[optB88-vdW//rev-vdW-DF2] the reaction Al(C2H5)(dmap)* → Al(dmap)* + C2H5* on Al/Cu-terminated θ-CuAl2(101), dmap: 1-dimethylamino-2-propoxide (remark: the same calculation in rev-vdW-DF2 missed its lab check): forward barrier E_a,fwd, referenced to the adsorbed reactant = 1.00 eV
[RPBE//rev-vdW-DF2] reaction SiCl3N(C(CH3)(NCH3))(CH3)* → Me-amd* + SiCl3* on Ni/Si-terminated NiSi(010) (axes b < a < c), Me-amd: N,N'-dimethylacetamidinate (remark: a lower, chelated state may have been missed; may include a sideways shift of the top layer, which this method favours; the saddle is mainly another motion than the bond's breaking): forward barrier E_a,fwd, referenced to the adsorbed reactant = 1.41 eV
[optB88-vdW//rev-vdW-DF2] the reaction CCHCH2CCCHCHC* → CCH2CHC* + CCHCHC* on Rh(211) precovered with 5.6 O per nm², 1.07 nm² cell (remark: the same calculation in rev-vdW-DF2 missed its lab check on clean surfaces' barriers; the surface itself rearranges; the layer rearranges into a higher form than its reference, and a lower one may exist; the barrier may be too high, as the path starts above the reactants' lowest state; the saddle has no imaginary mode on a rigid slab; the search may have missed a lower arrangement of the layer): forward barrier E_a,fwd, referenced to the adsorbed reactant = 1.46 eV
[rev-vdW-DF2] the reaction HCHO* → HCO* + H* on Ir(111) precovered with 2.9 PF3 per nm², 1.03 nm² cell (remark: this method missed its lab check on clean surfaces' barriers; the saddle is mainly another motion than the bond's breaking): forward barrier E_a,fwd, referenced to the adsorbed reactant = 0.14 eV, reverse activation energy relative to the separately adsorbed products = 0.72 eV
[rev-vdW-DF2] reaction Ru(cymene)(tmm)* → Ru(cyclo[C(CH(CH3)2)CHCHC(CH2)CHCH])(tmm)* + H* on Ru(0001) precovered with 7.5 CO per nm², 1.59 nm² cell, cymene: p-cymene, tmm: trimethylenemethane (remark: this method missed its lab check on clean surfaces' barriers): forward barrier E_a,fwd, referenced to the adsorbed reactant = 0.50 eV, ΔE_TS relative to the clean surface (gas-phase reference for both) = 0.13 eV
[rev-vdW-DF2] elementary step HCOOH* → HCO* + OH* over Mo(321) in the presence of 2.7 preadsorbed CH2CHCH2 species per nm², supercell area of 1.11 nm² (remark: this method missed its lab check on clean surfaces' barriers): forward barrier E_a,fwd, referenced to the adsorbed reactant = 0.27 eV, reverse activation energy relative to the separately adsorbed products = 1.81 eV, ΔE_TS relative to the clean surface (gas-phase reference for both) = 0.17 eV
[rev-vdW-DF2] Hf(N(CH3)2)4(NH2)* ⟶ Hf(N(CH3)2)4* + NH2* at the Hf/N-terminated HfN(100) surface (remark: this method missed its lab check): forward barrier E_a,fwd, referenced to the adsorbed reactant = 1.04 eV
[optB88-vdW//rev-vdW-DF2] reaction Ru(CH3C(O)CC(CH3)O)(acac)* → Ru(acac)* + CH3C(O)CC(CH3)O* on Al-terminated RuAl(100), acac: acetylacetonate (remark: the same calculation in rev-vdW-DF2 missed its lab check): forward barrier E_a,fwd, referenced to the adsorbed reactant = 1.20 eV
[optB88-vdW//rev-vdW-DF2] SiH2Cl2(ads) → SiH2Cl(ads) + Cl(ads) on Si-terminated Mo3Si(110), N(CH3)2-precovered at 3.7 nm⁻², supercell area of 1.35 nm² (remark: the same calculation in rev-vdW-DF2 missed its lab check on clean surfaces' barriers; the layer rearranges into a higher form than its reference, and a lower one may exist; the search may have missed a lower arrangement of the layer): forward barrier E_a,fwd, referenced to the adsorbed reactant = 0.46 eV, reverse activation energy relative to the separately adsorbed products = 0.51 eV, E_TS relative to the gas-phase reactant = -0.80 eV, ΔE_TS relative to the clean surface (gas-phase reference for both) = 0.31 eV
[rev-vdW-DF2] reaction AlH(N(CH3)2)2* → AlH(N(CH3)2)* + N(CH3)2* on Al-terminated Ni2Al3(10-11) (remark: this method missed its lab check): forward barrier E_a,fwd, referenced to the adsorbed reactant = 0.73 eV, E_TS relative to the gas-phase reactant = -2.49 eV
[r2SCAN+rVV10//rev-vdW-DF2] the reaction Ni(CH2CHCH2)2* → Ni(CH2CHCH2)* + CH2CHCH2* on Al/Ni-terminated NiAl(110) precovered with 5.3 C2H5 per nm², 0.94 nm² cell (remark: the same calculation in rev-vdW-DF2 missed its lab check on clean surfaces' barriers; the layer has a lower arrangement that the search missed; the layer rearranges into a higher form than its reference, and a lower one may exist): forward barrier E_a,fwd, referenced to the adsorbed reactant = 1.68 eV, E_TS relative to the gas-phase reactant = 1.06 eV
[r2SCAN+rVV10//rev-vdW-DF2] the reaction SiH3CH3* → CH3* + SiH3* on Si-terminated tetragonal MoSi2(112) precovered with 16.9 F per nm², 1.24 nm² cell (remark: the same calculation in rev-vdW-DF2 missed its lab check on clean surfaces' barriers; the surface itself rearranges; the layer has a lower arrangement that the search missed; the layer rearranges into a higher form than its reference, and a lower one may exist; may include a further rebuilding of the surface): forward barrier E_a,fwd, referenced to the adsorbed reactant = 3.56 eV
[optB88-vdW//rev-vdW-DF2] reaction cyclo[CCCHCHCHCH]* → CCHCHCHCHC* on Si/Ti-terminated C54-TiSi2(131) (axes a < b < c) (remark: the same calculation in rev-vdW-DF2 missed its lab check; a much lower path may exist): forward barrier E_a,fwd, referenced to the adsorbed reactant = 1.61 eV
[r2SCAN+rVV10//rev-vdW-DF2] reaction Co(tmeda)Cl2* → Co(CH3N(CH2)CH2CH2N(CH3)CH3)Cl2* + H* on Si-terminated CoSi2(111) precovered with 6.1 Co per nm², 1.49 nm² cell, tmeda: tetramethylethylenediamine (remark: the same calculation in rev-vdW-DF2 missed its lab check on clean surfaces' barriers; an adsorbed state may be short-lived; the barrier may be too high, as the path starts above the reactants' lowest state; may include the slab's own magnetism): forward barrier E_a,fwd, referenced to the adsorbed reactant = 1.26 eV
[RPBE//rev-vdW-DF2] the reaction SiCl4* → SiCl3* + Cl* on Si-terminated NiSi2(111) precovered with 15.6 Si per nm², 1.15 nm² cell (remark: the reactant is unbound in this method, so this means little): forward barrier E_a,fwd, referenced to the adsorbed reactant = 1.04 eV
[r2SCAN+rVV10//rev-vdW-DF2] SiH3Cl* → SiH3* + Cl* on I-precovered, Si-terminated TaSi2(10-12) (6.5 I/nm²), supercell area of 1.53 nm² (remark: the same calculation in rev-vdW-DF2 missed its lab check on clean surfaces' barriers; the surface itself rearranges; an adsorbed state may be short-lived; the barrier may be far too high, as the path may not begin at the reactant's lowest pose; the search may have missed a lower arrangement of the layer): forward barrier E_a,fwd, referenced to the adsorbed reactant = 1.83 eV
[optB88-vdW//rev-vdW-DF2] reaction Ti(cyclo[CCHCHCHCH])(Cp)* → Ti(Cp)* + cyclo[CCHCHCHCH]* on N/Ti-terminated TiN(100) (remark: the same calculation in rev-vdW-DF2 missed its lab check): forward barrier E_a,fwd, referenced to the adsorbed reactant = 1.63 eV
[optB88-vdW//rev-vdW-DF2] the reaction Al(CH3)2(Cp)* → Al(CH3)2* + (Cp)* on Al/Cu-terminated η2-CuAl(001) (axes b < c < a) (remark: the same calculation in rev-vdW-DF2 missed its lab check): forward barrier E_a,fwd, referenced to the adsorbed reactant = 0.08 eV, E_TS relative to the gas-phase reactant = -1.55 eV